- Eu1 Li1 P1 Se4 in Ama2, orthorhombic, As-on-P substitution (AsP), 25% As substitution: HISS density of electronic states g(E) within roughly 0.4 eV on either side of the Fermi level 0.000 states/eV per atom, total spin moment per cell 28 Bohr magnetons, largest local spin magnetic moment μ<sub>spin</sub> 6.963 Bohr magnetons
- B4 Ta3 in Immm, orthorhombic, Y-on-Ta substitution (YTa) (7-fold site), 1 of 15 replaced: r²SCAN substitution energy E<sub>sub</sub> 1.80 eV
- Ag10AlCd in C2/m: MACE-MPA-0 (machine-learned potential) enthalpy of formation -0.04 eV per atom
- Ti7Mn2 in C2/m: GGA-PBEsol mean atomic volume 14.9 Å^3/atom
- antiperovskite Sc3InN in Pm-3m, O substituting for N, 1 in 8: GGA-PBEsol density of electronic states g(E) within roughly 0.4 eV on either side of the Fermi level 0.492 states/eV per atom
- Ge3SSe5 in P31m: DFT-LDA enthalpy of formation -0.18 eV per atom
- B1 Co2 Ni1 in I-4, tetragonal: PET-OMat-S (machine-learned potential) K<sub>0</sub> 234 GPa
- beta-mercuric sulfide in F-43m, cubic, As-on-Hg substitution (AsHg), 1 of 27 replaced: GGA-PBEsol substitution energy E<sub>sub</sub> 1.37 eV